Computed values

At the PBEsol ΔSCF on r2SCAN geometries level, S on As's site in CuAu-I ordered InGaAs2 (P-4m2) (In and Ga in alternate (001) planes (the real alloy is mostly random), charge +1, atom: In with 3 As at 2.61 to 2.62 Å and 1 S at 2.66 Å, 2.7 Å from the defect) (remark: such values missed their lab check, which had only other elements; one k-point can split like atoms by about 0.3 eV) shows a change in indium 3d binding energy from its perfect-crystal value of 0.50 eV.